First-principles data

KSrHfWO<sub>6</sub> (F-43m, #216) / r2SCAN+rVV10 / modulus of rigidity: 111 GPa / elastic modulus: 281 GPa
Cs4Te3S3 (P21/m) / r2SCAN+rVV10 / volume: 37.4 Å³/atom